PbCdSiSe4 (Fdd2) by r2SCAN+rVV10 → volume per atom 27 Å³/atom
Cs2Cr3Te4 (C2/c) by r2SCAN → calculated density 4.69 g cm⁻³, decomposition energy (negative if stable) 12 meV atom⁻¹, cohesive energy per atom 3.03 eV per atom
TlHg3Cd3SnSb3Se12 (R3) by r2SCAN+rVV10 → elastic shear modulus 8 GPa, E 21 GPa
BeTi2B2O8 (I-42m) by r2SCAN+U → magnetization M 0.0 μB per atom
MgGa2GeSb4 (I-42m), temperature: 600, bands: hse06, carriers: electrons, doping: 19 by strained cells' levels (r2SCAN, without spin-orbit coupling) → electron deformation potential 5.7 eV
PbSc2Te4 (Pnma), temperature: 300 by Boltzmann equation in r2SCAN → r2SCAN direction-averaged lattice thermal conductivity κ_L at 300 K 0.48 W/(m·K), lowest directional κ_L at 300 K (r2SCAN, phonon BTE) 0.35 W/(m·K), ratio of κ_L in the most conductive direction to that in the least conductive at 300 K (Boltzmann transport, r²SCAN) 2.09, mean relative phonon linewidth at 300 K (BTE, r2SCAN) 5.59 %, r2SCAN BTE coherent share of κ_lat at 300 K 36.53 %
ZrTe2Se (P21/m) by r2SCAN+D4 → E_exfol 17.4 meV/Å^2
Hf2Zr2Os2PdPtSb4 (R3m) by r2SCAN → B_0 151 GPa
Sc2VMoC4 (R-3m) by r2SCAN → volume per atom 11 Å³/atom
Cs3AsTe4(1 1 1) slab (Pnma) by r2SCAN+rVV10 → surface energy per unit area 0.2 J/m^2
GaAlGeSiAs2 (P63mc) by HSE06 with spin-orbit coupling where it matters, at 300 K → electron density-of-states effective mass (HSE06) 2.65 m₀
Bi2TiO5 (Pnma) by r2SCAN → volume per atom 15 Å³/atom
In2Al3BiSb4(0001) slab (R3m) by r2SCAN+rVV10 (remark: may be polar) → surface energy per unit area 0.8 J/m^2
Ta2FeCoSnSb (R3m), temperature: 300 by r2SCAN+rVV10 → highest principal lattice thermal conductivity (LTC) at 300 K from an r2SCAN phonon BTE calculation 24.76 W/(m·K), r2SCAN-BTE orientationally averaged lattice thermal conductivity at 300 K in the isotopically pure limit 25.15 W/(m·K), 4-phonon to total scattering rate ratio for heat-carrying modes (phonon BTE, r2SCAN, 300 K) 2.8 %, phonon mean free path at 50% cumulative lattice thermal conductivity at 300 K (BTE, r2SCAN) 65.4 nm, r2SCAN-BTE κ_l ∥ a at 300 K 24.76 W/(m·K), κ_ph(300 K) parallel to b from the Peierls–Boltzmann equation at the r²SCAN level 24.76 W/(m·K)
Cu2HgSiTe2S2(0 0 1) slab (C2) by r2SCAN → surface energy per unit area 0.3 J/m^2
Mg4ZnS5 (P3m1) by HSE06 → computed band gap E_g 2.6 eV
BiPd3Te2 (P63/mmc) by r2SCAN+rVV10 → magnetization M 0.0 μB per atom
InGaTe2 (R3m) by HSE06+D3 → computed direct gap E_g^dir 0.87 eV, calculated density 5.89 g cm⁻³, decomposition energy (negative if stable) 22 meV atom⁻¹
ZrNb3O6 (P6322) by Meep, on r2SCAN → wire-grid polarizer extinction ratio at 365 nm 29.1 dB, wire-grid polarizer transmittance at 365 nm 65 %
CoNiSi4 (P4/mmm) by r2SCAN → hardening of the highest Raman-active phonon for 1% linear compression 22.5 1/cm
Li2ZnS2 (P3m1) by r2SCAN → clamped-ion dielectric permittivity ε(∞) 4.70, frequency of the lowest-lying optic mode at the zone centre 111 1/cm, highest zone-centre phonon wavenumber with the longitudinal-optical (LO) correction 488 1/cm, mean polar phonon frequency 204 1/cm
AcMgCdAl2 (I-4m2), spin-orbit: if heavy by the Boltzmann equation for a metal (r2SCAN, scaled by Ziman's formula, with PBEsol's spin-orbit correction) → phonon contribution to the resistivity at 77 K from Ziman's formula with the r2SCAN functional and any spin-orbit coupling (SOC) correction 2.60 uOhm cm
Cs4Hg3ZnIn2Al2Te12(1 1 0) slab (C2/c) by r2SCAN → surface energy per unit area 0.2 J/m^2
Mn3Te (Cmcm) by r2SCAN (remark: the magnetic order is undecided) → maximum local magnetic moment 4.25 μ_B, magnetization 0.45 T, magnitude of the spin polarisation P at the Fermi energy 41 %, energy by which FM order is favored over the best competing order -106 meV per magnetic atom